Calculated properties

When Sr₂NiIrGe₂ in #72 is calculated with r²SCAN+rVV10, the Re(ε) at 633 nm is -2.7 and the imaginary relative permittivity (2nk) at 633 nm is 12.
When SrMg₅Zn₂ in #71 is calculated with DFT-r2SCAN, the magnitude of the Zn quadrupole coupling constant is 4.31 MHz and the highest ν_NQR(Zn) is 1.27 MHz.